[r2SCAN] tetragonal LuAgBi₂ in P4/nmm, no. 129: formation energy = -0.36 eV atom⁻¹
[r2SCAN+rVV10] Li2Se in P42/mnm: formation energy = -1.30 eV atom⁻¹ [experimental value: Li2Se (Fm-3m): formation enthalpy -425.9 kJ/mol, or -1.471 eV/atom (298.15 K, bomb calorimetry)]
[HSE06] trigonal Li₂SrTe₂ in P3̄m1, no. 164: formation energy = -1.48 eV atom⁻¹
[r2SCAN] trigonal Re₂BeB in P3m1, no. 156: formation energy = -0.01 eV atom⁻¹
[r2SCAN+rVV10] bixbyite In₂O₃ in Ia3̄, no. 206: formation energy = -1.91 eV atom⁻¹ [experimental value: formation enthalpy -926 kJ/mol (bixbyite)]
[r2SCAN+rVV10] rhombohedral LaScS₂ in R3̄m, no. 166: formation energy = -2.27 eV atom⁻¹
[vdW-DF3-opt2] orthorhombic LuSeS₂ in Cmcm, no. 63: formation energy = -1.28 eV atom⁻¹
[r2SCAN] tetragonal RbAgO in I4/mmm, no. 139: formation energy = -0.86 eV atom⁻¹
[HSE06] tetragonal Li₂MgCdSb₂ in P4̄m2, no. 115: formation energy = -0.57 eV atom⁻¹
[r2SCAN+rVV10] tetragonal KTi₄S₈ in I4/m, no. 87: formation energy = -1.56 eV atom⁻¹
[r2SCAN+D4] orthorhombic Bi₂O₂S in Pnnm, no. 58: formation energy = -1.10 eV atom⁻¹
[r2SCAN+rVV10] orthorhombic In₃P₂SBr in Pmn2₁, no. 31: formation energy = -0.54 eV atom⁻¹